Calculated properties

Crystal  System  Functional  Remark  min. d(Co–Co), intracluster [angstrom]  d_min to surface O [angstrom]  Total Bader charge of the cluster [e]  Hirshfeld-partitioned net spin moment on the supported cluster [μ_B]  Metal–support adhesion energy of the whole cluster, with the free cluster held in its adsorbed shape (positive if bound) [eV]
4-atom Co cluster supported on α-cristobalite SiO2(101) with a single-silanol density of 4.9 nm⁻²  lowest-energy 2D structure, lying flat  r2SCAN+rVV10  may include a change of the surface itself; the flat form isn't level  2.29  2.10  0.15  7.9  1.42